First-principles data

| Crystal | Case | Method | Remark | Result |
|---|---|---|---|---|
| Cl-covered Si(001)-2×1 | reaction H(g) + Cl* → HCl(g) (abstraction by a radical) at a surface Si atom, 2.36 nm² cell | transition-state theory on HSE06-D3(BJ)//r²SCAN+rVV10 with a CCSD(T) cluster correction | r2SCAN+rVV10 missed its lab check on barriers | log rate (base 10, s⁻¹ per free site) with the gas at 1 Torr as the initial state, at 400 °C 2.1; log rate (base 10, s⁻¹ per free site) with the gas at 1 Torr as the initial state, at 600 °C 3.0; log rate (base 10, s⁻¹ per free site) with the gas at 1 Torr as the initial state, at 800 °C 3.6; log rate (base 10, s⁻¹ per free site) with the gas at 1 Torr as the initial state, at 1000 °C 4.0 |
| Cl-covered Si(001)-2×1 | reaction SiCl2(g) + Cl* → SiCl3* (insertion in a surface bond) at a surface Ge atom next to Ge, 2.36 nm² cell | transition-state theory on r²SCAN+rVV10 | not checked against measurements | log rate (base 10, s⁻¹ per free site) with the gas at 1 Torr as the initial state, at 400 °C 1.6; log rate (base 10, s⁻¹ per free site) with the gas at 1 Torr as the initial state, at 600 °C 1.6; log rate (base 10, s⁻¹ per free site) with the gas at 1 Torr as the initial state, at 800 °C 1.6; log rate (base 10, s⁻¹ per free site) with the gas at 1 Torr as the initial state, at 1000 °C 1.6; lg(k/s⁻¹), adsorbed state → TS, at 400 °C 10.3; lg(k/s⁻¹), adsorbed state → TS, at 600 °C 10.7 |
| α-cristobalite SiO2(101) with an F coverage of 4.9 nm⁻² | ligand transfer F* + Al(CH3)3 → CH3* + AlF(CH3)2, which hands CH3 to a top Si atom (originally bonded to 3 O and 1 F), 1.63 nm^2 surface supercell | transition-state theory on HSE06-D3(BJ)//r²SCAN+rVV10 | r2SCAN+rVV10 missed its lab check on barriers; a higher saddle may lie on the way | lg(r/s⁻¹) per free surface site at 150 °C, starting from the gas at a pressure of 1 Torr -2.9; lg(r/s⁻¹) per free surface site at 250 °C, starting from the gas at a pressure of 1 Torr -2.4; lg(r/s⁻¹) per free surface site at 350 °C, starting from the gas at a pressure of 1 Torr -2.1; log10 of the rate coefficient in s⁻¹ for crossing the activation barrier from the adsorbed state, 150 °C 3.7; log10 of the rate coefficient in s⁻¹ for crossing the activation barrier from the adsorbed state, 250 °C 5.1; log10 of the rate coefficient in s⁻¹ for crossing the activation barrier from the adsorbed state, 350 °C 6.1 |